Formula & Case & Method & Result \\
\hline
RuCp2 adsorbed on W(110), with half a layer of O in threefold hollows (2×1) & adsorbed as the whole molecule, 0.88 per square nanometre & r²SCAN+rVV10 & shortest non-bonded adsorbate C to surface W distance 3.29 Å; largest change in C-C bond length on adsorption 0.010 Å \\
benzene adsorbed on bare monoclinic WO3(001) & adsorbed as the whole molecule, 0.92 per square nanometre & r²SCAN+rVV10 & shortest non-bonded adsorbate C to surface W distance 3.26 Å \\